Calculated properties

Q: What does r2SCAN+rVV10 give for the etch step (*N)SiF3 + HF(g) + H2O(g) → *NH + H2O(g) + SiF4(g) (HF breaking the last Si-N back bond, with H2O as the proton's relay; once the site has reacted with 2 HF) on amorphous Si₃N₄ with NH₂ and NH surface densities of 4.3 and 4.3 nm⁻² (Si site, reactant r(Si-F) = 1.58, 1.58, 1.58 Å and r(Si-N) = 1.67 Å, rupture of the 1.67 Å bond, A_cell = 1.16 nm²) (remark: a proton is already shared or passed in the adsorbed state; one patch of a glass that a learned potential made; one site of one small amorphous model; the surface is metastable, as it has a lower form)?
A: The ZPE correction to the activation energy from the adsorbed state is -0.02 eV and the ΔZPE for co-adsorption of both molecules prior to reaction is 0.14 eV.

Task: estimate the rev-vdW-DF2 result for interstitial F in the subsurface of Si-terminated IrSi(011) (axis order b < a < c, 1.3 nm⁻² of F, most stable site (depth ≤ 2.15 Å)) (remark: a host atom moved far off its site).
Answer: signed vertical distance of F above the clean slab's top atoms -2.08 Å, shortest d(F–Si) 1.76 Å and AIM atomic charge q_F -0.83 e

Task: estimate the r2SCAN+rVV10 result for the reaction O-InMe2* + H2O → O-InMe(OH)* + CH4 (co-reactant's ligand exchange; following O-H* + InMe3 → O-InMe2* + CH4; the grafted In is bonded to one O and one OH of the surface) on hydroxylated Al₂O₃(0001) of the α phase, with 15.3 bridging OH groups per nm² (computational cell spanning 1.37 nm^2).
Answer: energy of the slab's highest occupied state with respect to vacuum prior to reaction -5.49 eV, vacuum-referenced LUMO level of the slab prior to the reaction -0.92 eV and change in the slab's outward dipole per supercell on going from the initial surface to the saddle point -0.12 e Å

Q: What does r2SCAN+rVV10 give for a C atom (in C2H3O2, which has no bond to the surface; bonded to 3 H and C) of reacted acetic acid (split into C2H3O2 (with no bond to the surface) and H (on N)) on AlN(101̄0) with one NH₂ on each surface Al atom and one H on each surface N atom (adsorbed at a surface density of 1.08 × 10¹⁴ per cm²) (remark: other products may be lower)?
A: The d_C-H is 1.09 Å, the bonded C–C distance is 1.51 Å and the vertical offset Δz from the highest non-H atom of the pre-adsorption surface is 2.7 Å.